DFT results

| Crystal | Space group | System | Functional | Result |
|---|---|---|---|---|
| alpha-alumina | No. 167 | C-vacancy pair (C_Al–V_Al), charge -1, spin 1/2, about C1 symmetry, nucleus: Al with 6 O at 1.84 to 1.98 Å, 1.87 Å from the atom with the most spin | HSE06 | quadrupole coupling eQVzz/h of ²⁷Al -2.00 MHz; field-gradient asymmetry η 0.59; net spin on the atom (in its Voronoi cell) -0.005 electrons; net s spin on the atom (in its PAW sphere) -0.002 electrons; net p spin on the atom (in its PAW sphere) -0.004 electrons |
| 2H-aluminum nitride | - | aluminum–nitrogen divacancy (V_Al–V_N), charge +1, spin 1/2, about C1 symmetry, nucleus: Al with 4 N at 1.86 to 1.89 Å, 1.86 Å from the atom with the most spin | r2SCAN on HSE06 geometries | quadrupole coupling eQVzz/h of ²⁷Al -3.04 MHz; net spin on the atom (in its Voronoi cell) -0.001 electrons |